Computed values

Calculations on the (110) surface of MgCuP (F-43m) (4.1 Å film) with r2SCAN yield an E_vac − E_VBM of 3.41 eV.

Calculations on a (110) slab of CdZnTe₂ (No. 26) (slab thickness = 11.5 Å) with HSE12 yield an E_vac − E_VBM of 5.91 eV.

Calculations on the (100) surface of CaAlSiN3 (P21) (9.8 Å film) with HSE06 yield an E_vac − E_VBM of 4.37 eV.

With LDA, we obtain for a (101̄0) slab of MgPb₃S₂Se₂ (No. 166) (slab thickness = 3.6 Å) an E_vac − E_VBM of 4.74 eV.

With PBEsol, we obtain for a (0001) slab of BiF₃ (No. 165) (slab thickness = 7.2 Å) an E_vac − E_VBM of 8.39 eV.

Calculations on a (100) slab of CsClF₂ (No. 12) (slab thickness = 12.5 Å) with PBEsol+D3 yield an E_vac − E_VBM of 6.83 eV.

Calculations on the (010) surface of YAlO3 (Pmc21) (11.3 Å film) with HSEsol yield an E_vac − E_VBM of 7.08 eV.

Calculations on a (100) slab of Ge₉C (No. 44) (slab thickness = 3.8 Å) with r2SCAN yield an E_vac − E_VBM of 5.13 eV.

Calculations on the (010) surface of AgCd2GaSe4 (Cm) (4.2 Å film) with PBEsol+D3(BJ) yield an E_vac − E_VBM of 5.57 eV.

Calculations on a (101̄0) slab of KRhSe₂ (No. 164) (slab thickness = 13.2 Å) with PBEsol yield an E_vac − E_VBM of 3.84 eV.

Calculations on a (112̄0) slab of Li₂MgZnN₂ (No. 160) (slab thickness = 6.9 Å) with r2SCAN yield an E_vac − E_VBM of 3.24 eV.

With HISS, we obtain for a (100) slab of Li₂ZnSiS₄ (No. 82) (slab thickness = 5.5 Å) an E_vac − E_VBM of 6.86 eV.